Computed values

Q: What does PBEsol on HSE06 geometries give for an N vacancy with added O (charge +1; 1.3 Å into the GaN from the interface at the Ga face (0001) of GaN; nearest its centre are O at 0.0 Å, Ga at 2.0 Å and Ga at 2.1 Å) in a stack of slab of GaN with SiO2-covered polar faces (remark: atoms' shifts narrowly missed their lab check; one small model of the interface)?
A: The defect-induced Ga 2p BE shift in the initial-state approximation (one atom, 2.0 Å from the defect center) is 0.76 eV, the defect-induced ΔEB(Ga 2p) (initial state, one atom 2.1 Å from the defect center, lower of 2 distinct values there) is 0.76 eV, the mean defect-induced chemical shift of the gallium 2p binding energy (initial state, 2 atoms, higher-valued of 2 environments at 2.1 Å from the defect centre) is 0.88 eV, the mean initial-state O 1s core-level shift (CLS) in binding energy due to the defect for 2 atoms at 3.0 Å from its centre is 0.72 eV, the mean initial-state N 1s core-level shift (CLS) in binding energy due to the defect for 2 atoms at 3.1 Å from its centre is 0.56 eV and the defect-induced ΔEB(N 1s) (initial state, averaged over 4 atoms 3.2 Å from the defect center, lower of 2 distinct values there) is 0.50 eV.

Task: estimate the PBEsol on HSE06 geometries result for an N vacancy with added H (charge +2; 1.4 Å into the GaN from the interface at the Ga face (0001) of GaN; nearest its centre are H at 0.0 Å, Ga at 2.1 Å and Ga at 2.1 Å) in a stack of pseudomorphic Al0.25Ga0.75N on GaN(0001) (remark: atoms' shifts narrowly missed their lab check; one small model of the interface; the alloy is an ordered stand-in; the passivant doesn't stay bonded at the defect).
Answer: mean initial-state Ga 2p core-level shift (CLS) in binding energy due to the defect for 3 atoms at 2.1 Å from its centre 1.42 eV, defect-induced Ga 2p BE shift in the initial-state approximation (one atom, 2.5 Å from the defect center) 1.47 eV, mean initial-state N 1s core-level shift (CLS) in binding energy due to the defect for 3 atoms at 3.0 Å from its centre 0.87 eV, defect-induced Ga 2p BE shift in the initial-state approximation (one atom, 3.1 Å from the defect center) 0.71 eV, mean initial-state N 1s core-level shift (CLS) in binding energy due to the defect for 6 atoms at 3.2 Å from its centre 0.85 eV and mean initial-state N 1s core-level shift (CLS) in binding energy due to the defect for 2 atoms at 3.3 Å from its centre 0.89 eV

Task: estimate the PBEsol on HSE06 geometries result for a Ga dangling bond (backed by three N) (charge +1; 1.2 Å into the GaN from the interface at the Ga face (0001) of GaN; nearest its centre are Ga at 0.0 Å, N at 1.9 Å and N at 1.9 Å) in a stack of Al2SiO5-covered GaN(0001) (remark: atoms' shifts narrowly missed their lab check; one small model of the interface).
Answer: defect-induced Ga 2p BE shift in the initial-state approximation (one atom, 0.0 Å from the defect center) 1.60 eV, change in N 1s binding energy on introducing the defect (initial-state model, single-atom value, 3rd highest among 3 kinds of site 1.9 Å from the defect centre) 0.72 eV, defect-induced chemical shift of the nitrogen 1s binding energy (initial state, one atom, 2nd highest value among 3 environments at 1.9 Å from the defect centre) 0.88 eV, defect-induced N 1s BE shift without final-state effects (one atom 1.9 Å from the defect center, maximum signed value of the 3 site types there) 1.05 eV, defect-induced N 1s BE shift in the initial-state approximation (one atom, 2.9 Å from the defect center) 0.58 eV and change in Ga 2p binding energy on introducing the defect (initial-state model, single-atom value, 3rd highest among 3 kinds of site 3.0 Å from the defect centre) 0.52 eV

Task: estimate the PBEsol on HSE06 geometries result for a Ga vacancy (charge +2; spin moment 1 μB; 3.4 Å into the GaN from the interface at the Ga face (0001) of GaN; nearest its centre are N at 0.7 Å, N at 1.7 Å and N at 1.8 Å) in a stack of Al2O3-covered GaN(0001) (remark: atoms' shifts narrowly missed their lab check; one small model of the interface; the glass has partly ordered; includes a wider rearrangement of the stack; atoms move off their sites).
Answer: defect-induced Ga 2p BE shift in the initial-state approximation (one atom, 3.3 Å from the defect center) 0.41 eV, defect-induced N 1s BE shift in the initial-state approximation (one atom, 3.3 Å from the defect center) 0.08 eV and defect-induced Ga 2p BE shift in the initial-state approximation (one atom, 3.4 Å from the defect center) 0.61 eV